First-principles data

compound; symmetry; functional; result
NbVCoPt; Pmmm; r2SCAN; density of states at the Fermi level 0.63 per eV per atom
Cd₂MgO₃; P3̄m1, #164; r2SCAN; "effective mass of holes in the a–b plane 1.6 m_e; hole effective mass along the c axis 0.82 m_e"
SnHgSe; Cmcm, #63; r²SCAN+rVV10; "modulus of elasticity in shear 11.9 GPa; elastic modulus (E) 31.1 GPa; Poisson's ratio 0.31; D_calc 8.09 g/cm3; incompressibility K 24.6 GPa; universal elastic anisotropy (AU) 3.7"
BaTe₃; Pmma, #51; r²SCAN+rVV10; "volume-normalized absorption cross section of a small nanosphere in water (400–700 nm) 18 μm²/μm³; volume-normalized absorption cross section of a small nanosphere in water (700–1350 nm) 5.9 μm²/μm³"
NiBi₄S₇; C2/m, #12; r2SCAN; occupied S 3p band center relative to the valence band maximum -2.54 eV
Al₂AgTa; P4/mmm, #123; r2SCAN; "reflection dip wavelength λ_dip 620 nm; R at the reflectance dip 43 %"
Ca₂Na₃SbO₆; Fddd, #70; r2SCAN; E_form -2.33 eV per atom
PdBrCl₃; P1, #1; r²SCAN+rVV10; atomic volume 24.9 Å³ per atom